We ran rev-vdW-DF2 on adsorbed Al(C$_{2}$H$_{5}$)Cl on θ-CuAl$_{2}$(101) with mixed Al/Cu termination and found that its Al-Cl bond length of the adsorbed species is 2.26 Å. When the ($\mathrm{Vac_{C}}$–$\mathrm{H_{i}}$) defect complex in 3C-silicon carbide (3C polytype, charge +1, Cs but nearly C2v symmetry, local vibrational mode: the 2nd highest of 2, a bend or wag of H across its bonds to Si and Si) is calculated with DFT-r2SCAN (remark: may lie within the host's longitudinal optical band), the wave number within the harmonic approximation is 991 cm^-1 and the harmonic wavenumber for a supercell of 90 lattice sites with single-k-point sampling is 1024 cm^-1. We ran DFT-r2SCAN on an O vacancy with added 2 F near the interface of SiO2 on relaxed Si0.5Ge0.5(001) (z = 0.0 Å into amorphous SiO$_{2}$, with z = 0 at interface 1) (remark: one site in one model; shallow levels aren't counted) and found that its sole stable charge state within the Si$_{0.5}$Ge$_{0.5}$ band gap is 0.00 e. When the ($\mathrm{B_{N}}$–$\mathrm{Mg_{B}}$) defect complex in h-boron nitride (expt. lattice, Q = -1) is calculated with DFT-r2SCAN (remark: leaves out electrons in basins with no nucleus), the average net Bader charge of 2 boron atoms at a distance of 3.1 Å from the defect centre is 2.21 e, the average net Bader charge of 3 nitrogen atoms at a distance of 3.2 Å from the defect centre is -2.19 e, the atoms-in-molecules (AIM) charge of one nitrogen atom 3.3 Å from the defect's center is -2.27 e, the atoms-in-molecules (AIM) charge of one boron atom 3.5 Å from the defect's center is 2.19 e and the atoms-in-molecules (AIM) charge of one nitrogen atom 3.9 Å from the defect's center is -2.21 e. We ran r²SCAN+rVV10//rev-vdW-DF2 on the AlH(CH$_{3}$) adsorbate on the Al$_{3}$Sc(111) slab with mixed Al–Sc termination and a pre-existing I adlayer of 5.2 atoms/nm² (1.16 nm² of surface per periodic cell) (remark: the same calculation in rev-vdW-DF2 missed its lab check on clean surfaces) and found that its formation energy referenced to solid aluminum and CH$_{4}$ gas is 0.00 eV. When an O atom (bonded to 2 Ga and 1 Zn; 2.97 Å from the defect) at interstitial H (charge -1; as H on metal; nearest metals Zn at 1.6 Å, Zn at 1.7 Å, Ga at 2.8 Å, Ga at 3.3 Å and Zn at 3.4 Å) in Ga-Zn-O in the amorphous phase (Ga:Zn at. ratio 1:1) is calculated with DFT-r2SCAN (remark: not checked against measurements; a learned potential made the glass; usually not the lowest form at this charge; includes a lasting rearrangement of the glass; without the cell's charged background, about 0.2 eV higher per unit of positive charge; with the core hole its sign may differ), the O 1s binding energy shift in the initial-state approximation, relative to the O mean in the pristine film is -0.13 eV and the ΔE$_{B}$(O 1s, initial state) with respect to the same site in the defect-free cell is -0.04 eV. When Re on Ga's site in beta-Ga2O3 (C2/m) (on the Ga site with 6 O neighbours at a mean 2.00 Å, net spin 2 μB at charge +2 and 3 μB at charge +1) is calculated with HSE06 + one-dimensional multiphonon theory (remark: the carrier changes its orbital on the way; other routes probably dominate; such values missed their lab check badly, and real capture can be far faster), the direct multiphonon electron capture cross-section at 300 K, charge state +2 is 1e-19 cm², the direct multiphonon electron capture cross-section at 150 K, charge state +2 is 4.7e-20 cm², the direct multiphonon electron capture cross-section at 450 K, charge state +2 is 3.5e-19 cm², the direct multiphonon electron capture coefficient at 300 K for the defect in charge state +2 is 2.3e-12 cm³/s and the activation energy of the electron capture cross-section near 300 K, charge state +2 is 0.06 eV. We ran r²SCAN+rVV10 on the band of the C-O stretch of CO bonded to Al (mixed with the C-O stretch of CO bonded to Ru; one mode per cell) at the reacting site after the step Ru(dmbd)(CO)3 → Ru(dmbd)(CO)2* + CO* (dmbd = 2,3-dimethylbutadiene) on bare Al(111) (1.1 nm² cell) (remark: the product may have lower forms) and found that its mean length of the bonds involved in the stretch is 1.149 Å, its Cartesian force constant of the bonded pair projected onto the bond axis is 98.2 eV/Å² and its assigned motion's contribution to the vibrational band is 52 %. When an O atom (bonded to 1 In and 2 Ga; 3.27 Å from the defect) at interstitial H (charge +1; as a hydroxyl; nearest metals Ga at 2.5 Å, Ga at 2.6 Å, Ga at 2.6 Å, Ga at 3.1 Å and Ga at 3.2 Å) in amorphous oxide with a metal composition of In:Ga:Zn = 1:4:1 is calculated with HSE06 on r²SCAN geometries (remark: such values missed their lab check; a learned potential made the glass), the ¹⁷O quadrupole coupling constant (C_Q) is 4.48 MHz. When the reaction Cu(Cp)* + O* → Cu(cyclo[CCHCHCHCH])* + OH* on Cu(111) is calculated with harmonic transition-state theory on rev-vdW-DF2 (remark: this method missed its lab check on barriers; an adsorbate's ring lies on the surface, and has nearly left its metal), the log₁₀(k_−1/s⁻¹), reverse step, per site with θ = 1 for each reacting adsorbate, T = 300 °C is 6.1. When the ($\mathrm{Al_{Y}}$–$\mathrm{Ge_{Y}}$) defect complex in cubic yttrium oxide (charge 0, spin 1/2, on the Y site with 6 O at a mean 2.28 Å and the Y site with 6 O at a mean 2.28 Å, about C1 symmetry, nucleus: O with 1 Ge at 1.86 Å and 3 Y at 2.36 to 2.47 Å, 1.86 Å from the atom with the most spin) is calculated with DFT-HSE06 (remark: this charge is never the stable one), the ¹⁷O A$_{iso}$ is -34.3 MHz, the uniaxial hyperfine constant b of the oxygen-17 nucleus (A∥ = a + 2b) is -10.2 MHz, the ¹⁷O quadrupole coupling constant is -4.92 MHz, the nuclear quadrupole coupling asymmetry η is 0.15, the local spin population from Voronoi analysis is 0.062 electrons and the s-projected spin magnetization within the atom's PAW sphere is 0.004 electrons. When an O atom (of a hydroxyl; neighbours Ga at 1.90 Å (which has 4 O), Zn at 2.19 Å (4 O), Zn at 2.41 Å (4 O); H at 0.991 Å; 0.99 Å from the defect) at interstitial H (charge +1; as a hydroxyl; nearest metals Zn at 2.4 Å, Ga at 2.5 Å, Zn at 2.6 Å, Zn at 2.6 Å and Zn at 2.8 Å) in Ga-Zn-O in the amorphous phase (Ga:Zn at. ratio 1:5) (broadening width 1 eV, energies corrected to reproduce the experimental peak in ZnO) is calculated with r²SCAN with a full core hole (remark: not checked against measurements; a learned potential made the glass; includes a lasting rearrangement of the glass), the σ$_{peak}$ (O K-edge absorption, 1st of 3 peaks) is 1.02 Mb, the σ$_{abs}$ at O K-edge peak 2 of 3 is 1.15 Mb and the maximum cross-section of the 3rd of 3 peaks in the O K-edge absorption spectrum is 0.40 Mb.